Crystal, Space group, Case, Theory, Remark, Result, experimental value
MgTi2N3, Immm, -, r2SCAN meta-GGA, -, formation energy -1.71 eV per atom, -
Pb7Sb2F20, #2, -, r2SCAN+rVV10, without LO-TO splitting, highest zone-center phonon 544 cm⁻¹, -
RhIr2 intermetallic, #62, -, HSE06 hybrid DFT, -, volume 13.8 Å³ per atom, -
Fe4B6O13, #121, -, HSE06 hybrid DFT, -, volume 9.2 Å³ per atom, -
KNaMo2O4 (potassium sodium molybdenum oxide), #12, -, PBEsol+U, -, "electronic permittivity 4.33; lowest optical vibration at Γ 129 cm⁻¹; highest vibration at Γ, with the longitudinal shift 607 cm⁻¹", -
Nb3Bi intermetallic, #223, -, DFT (PBEsol), -, shear modulus 73 GPa; Young's modulus 192 GPa, -
ScPt2In intermetallic, #225, -, r2SCAN meta-GGA, -, calculated band gap 0.00 eV, -
Sr3SnS4 (strontium tin sulfide), #221, -, HSE06 hybrid DFT, -, calculated band gap 0.91 eV, -
beryllium orthovanadate, #5, -, r2SCAN meta-GGA, -, shear modulus 55 GPa; Young's modulus 144 GPa, -
KCa3Al3Ge3O14, Cm, -, r2SCAN meta-GGA, -, magnetic moment 0.00 μB per atom, -
Fe8O9 (iron oxide), #2, -, r2SCAN+U, without scattering by spins, lattice thermal conductivity along a at 300 K by the Boltzmann equation in r2SCAN+U 3.95 W/(m K); lattice thermal conductivity along b at 300 K by the Boltzmann equation in r2SCAN+U 4.21 W/(m K); lattice thermal conductivity along c at 300 K by the Boltzmann equation in r2SCAN+U 4.00 W/(m K); lattice thermal conductivity in its best direction at 300 K by the Boltzmann equation in r2SCAN+U 4.41 W/(m K); mean lattice thermal conductivity with one isotope of each element at 300 K by the Boltzmann equation in r2SCAN+U 4.10 W/(m K), -
RbPrSiSe4, #4, -, r2SCAN+rVV10, -, "frequency of the strongest Raman line 231 cm⁻¹; scattering efficiency of the strongest Raman line above 50 cm⁻¹ 720.6 10⁻⁹ per cm and steradian; scattering efficiency of all the Raman lines above 50 cm⁻¹, longitudinal ones aside 1952.7 10⁻⁹ per cm and steradian; share of the strongest Raman line in the spectrum's area 37 %; highest vibration at Γ, without the longitudinal shift 455 cm⁻¹", -
Cs2PdC2 (cesium palladium carbide), #164, -, r2SCAN+rVV10, -, magnetic moment 0.00 μB per atom, -
PaBO4, #141, -, r2SCAN meta-GGA, -, shear modulus 83 GPa; Young's modulus 221 GPa, -
TiCdAl38Sb40 (titanium cadmium aluminum antimonide), #160, -, r2SCAN+rVV10, -, volume 29.4 Å³ per atom, -
scandium orthoaluminate, #33, -, DD-r2SCANH, -, excess of the least direct gap over the band gap by DD-r2SCANH 0.14 eV, -
AlSn2Ge2 (aluminum tin germanide), #82, -, r2SCAN+rVV10, -, "spin polarisation of the current, negative for the minority spin 0.00 %; root-mean-square Fermi velocity 6.11 10⁵ m/s; lowest plasma frequency of any direction 3.79 eV; resistivity times mean free path 22.2 10⁻¹⁶ Ω m²; resistivity times mean free path, along the best axis 19.9 10⁻¹⁶ Ω m²; resistivity times mean free path, along the worst axis 23.5 10⁻¹⁶ Ω m²", -
Zn2AsP, #19, -, "MPB, on r2SCAN+rVV10 with the gap of HSE06", -, least pitch of two waveguides at 1550 nm 865 nm, -
Lu5Zr3Co16, P-4m2, (001) surface, r2SCAN meta-GGA, -, surface energy 1.90 J/m², -
Be2PtS3 (beryllium platinum sulfide), #115, -, r2SCAN meta-GGA, -, lattice thermal conductivity in its best direction at 300 K by the Boltzmann equation in r2SCAN 60.24 W/(m K), -
PdAu2Be3 intermetallic, #99, -, isotropic Eliashberg theory in r2SCAN, -, superconducting temperature by isotropic Eliashberg theory 0.6 K, -
Ca2MoO5 (calcium molybdenum oxide), #5, -, HSE06 hybrid DFT, -, volume 15.1 Å³ per atom, -
divanadium pentoxide, #85, "temperature: 900, carriers: electrons, doping: 19", r2SCAN meta-GGA, -, "ratio of the best axis's peak power factor with electrons at 900 K by AMSET to the worst axis's at that doping 202.3; peak figure of merit with electrons at 900 K for an assumed lattice 0.39; electrons' deformation potential 1.4 eV; electronic permittivity, as AMSET was given it 5.6", -
molybdenum monocarbide, #109, spin-orbit: if heavy, "phonons alone in r2SCAN, at 300 K", -, "phonon-limited resistivity at 300 K 23.30 μΩ cm; mean free path of electrons at 300 K in r2SCAN, with any correction for spin-orbit coupling 22.3 nm", MoC (hexagonal): resistivity 50 μΩ cm
Bi3FeO6 (bismuth iron oxide), #36, -, r2SCAN+U, -, volume 15.4 Å³ per atom, -
platinum disulphide, #227, -, r2SCAN with spin-orbit coupling, -, share of Rashba's pattern in the conduction edge's spins in r2SCAN 0.00 %; valley splitting of the valence edge in r2SCAN 0.000 meV, -
MgGaAlO4 (magnesium gallium aluminum oxide), #91, -, r2SCAN meta-GGA, -, density 4.44 g/cm³; energy above competing phases 30 meV/atom; cohesive energy 5.60 eV/atom, -
copper(II) titanate, #9, -, "r2SCAN+U with the gap of HSE06, with independent particles", -, film's extinction coefficient k at 193 nm 1.13; film's refractive index n at 193 nm 2.26, -
ScAsSe3, #87, -, r2SCAN+rVV10, -, volume 29.3 Å³ per atom, -
CS2, Cmce, (001) surface, r2SCAN+rVV10, -, surface energy 0.10 J/m², -
ScRu3B, Pm-3m, -, r2SCAN meta-GGA, -, volume 13.8 Å³ per atom, -
MnCo3 intermetallic, #123, (001) surface plane, r2SCAN meta-GGA, -, surface energy 2.26 J/m², -